Computed values

adsorbate-free Ir(111), surface Ir atom (bonded to 9 Ir, and to O of the adsorbate; 0.1 Å above the adsorbate-free surface's top heavy atom) beside intact adsorbed SiMe3(OH), coverage 0.98 per nm² by r2SCAN ΔSCF on r2SCAN+rVV10 geometries (remark: its lab check passed, but had no case like this) => Ir 4f7/2 BE (vs. E_F, one-point calibration to experiment) 60.65 eV, Ir 4f7/2 binding energy shift relative to the substrate peak -0.16 eV, Ir 4f7/2 initial-state shift vs. the substrate line -0.18 eV, final-state (screening) contribution to the Ir 4f7/2 binding energy shift from the substrate line 0.02 eV